DFT results

Mg6 cluster adsorbed on clean alpha-Al2O3(0001), most stable of the structures adsorbed flat / r2SCAN+rVV10 (remark: the flat form isn't level) / shortest Mg-Mg distance within the cluster: 3.04 Å / shortest distance to a surface O atom: 1.98 Å / net Hirshfeld spin moment on the cluster: 0.0 μB / adhesion energy against the free cluster frozen in this shape (positive if bound): 9.95 eV